We ran DFT (r2SCAN) on a N5ScTi4(011) slab (space group Immm) (outermost layer half a layer of Sc, subsurface N) and found that its surface energy is 2.12 J/m2. We ran DFT (r2SCAN) on an ordered Hg0.5Cd0.25Zn0.25S(102) slab (space group I-42m) (outermost layer S, subsurface Hg2CdZnS2) and found that its surface energy is 0.36 J/m2. We ran DFT (r2SCAN) on the (10-12) surface of HfCu2P2 (space group P-3m1) (ending in P over Cu) and found that its surface energy is 0.88 J/m2. We ran DFT (r2SCAN) on the (010) surface of Sr5Nb5O17 (space group Pnnm) (ending in O over Sr) and found that its surface energy is 0.48 J/m2.